Calculated properties

crystal	space group	case	lab value	functional	remark	result
GaTi7F24	P-1	-	-	r2SCAN+U	-	density 3.32 g/cm3; E_hull (compound itself excluded from the hull) 1 meV per atom
orthorhombic SnPd3Ba	Imma, orthorhombic	-	-	r2SCAN+rVV10	-	heat of formation -0.61 eV per atom
hexagonal HgTi2N	P63/mmc, hexagonal	-	-	PBEsol	-	cell volume per atom 13.8 Å3/atom
LuTi8Nb8Sb7O48	P1	(001) surface	-	r2SCAN	-	surface energy 0.98 J m-2
monoclinic Ba2GeN	P21/c, monoclinic	-	-	r2SCAN	-	cell volume per atom 30.6 Å3/atom
tetragonal Ir5Mg3Si2	P4/mbm, tetragonal	-	-	r2SCAN	-	cell volume per atom 14.9 Å3/atom
rhombohedral Sc4Ba3O9	R-3m, rhombohedral	S interstitial	-	r2SCAN, against HSE06's band edges	-	EC − ED 3.34 eV; acceptor ionisation energy (EA − EV) 2.77 eV; distance of the deepest charge transition level from the closer band edge 2.18 eV
FeO	C2/c	(10-1) surface	-	r2SCAN+U	-	E_vac − E_VBM 4.17 eV
monoclinic Nb2Y2C3 (31-1) surface	C2/m, monoclinic	-	-	r2SCAN	-	surface energy 1.52 J m-2
tetragonal Ir5FeSc2B2 (110) surface	P4/mbm, tetragonal	-	-	r2SCAN	-	adsorption energy of intact H2O (r²SCAN) -1.17 eV
ZnZrB4C16N16	P-3m1	-	-	r2SCAN+rVV10	-	incompressibility 19 GPa
ZnIn2GeN4	Pmn21	(230) surface	-	r2SCAN	-	surface energy 1.54 J m-2
ilmenite NaSbO3	R-3	-	band gap = 3.6 eV (ilmenite)	HSE06	-	calculated band gap 4.69 eV
moissanite-6H (SiC)	-	-	-	the study of doping limits (r2SCAN, against HSE06's band edges)	-	n-type pinning energy below the CBM -1.55 eV; p-type Fermi level limit above Ev -0.66 eV
rhombohedral Sn2Co3	R-3m, rhombohedral	-	-	r2SCAN	-	incompressibility 112 GPa
monoclinic SnZnLi2O4	P2/m, monoclinic	-	-	HSE06	-	calculated minimum direct band gap 3.96 eV; density 5.48 g/cm3; E_hull (compound itself excluded from the hull) 55 meV per atom
orthorhombic GaPdSc (101) surface	Pnma, orthorhombic	-	-	PBEsol	-	surface energy 1.37 J m-2
calcite-type GaBO3	R-3c	-	-	DD-r2SCANH with spin-orbit coupling	-	difference between the lowest direct and fundamental band gaps (E_dir − Eg) in DD-r2SCANH 0.00 eV
Ag2CdGeS4	Pmn21	-	-	HSE06+D3	-	heat of formation -0.42 eV per atom
monoclinic Ga2Ag2Te3Se	C2, monoclinic	-	-	r2SCAN+rVV10	-	modulus of elasticity in shear 17 GPa; Young's modulus 46 GPa
orthorhombic ZrSe5	Cmcm, orthorhombic	-	-	r2SCAN+rVV10	-	heat of formation -0.79 eV per atom
A15 SnNb3 (100) surface	Pm-3n, cubic	-	-	r2SCAN	on (100), next to Nb	energy barrier for CH4 dissociation from the molecularly adsorbed state (r²SCAN) 0.27 eV; r²SCAN barrier height Eb for dissociative chemisorption of gaseous CH4 0.036 eV; final-state energy for CH4 dissociation onto adjacent sites (r2SCAN) -1.61 eV; ETS for CH4 dissociation in r2SCAN 0.04 eV
monoclinic RuMo2P	C2/m, monoclinic	-	-	r2SCAN	-	density 9.58 g/cm3; E_hull (compound itself excluded from the hull) 86 meV per atom; E_coh 5.57 eV per atom; N(EF) 0.70 per eV per atom
LaMg3	Fm-3m	(100) surface, slab: large	-	r2SCAN	-	adsorption energy E_ads of S at the r2SCAN level -3.31 eV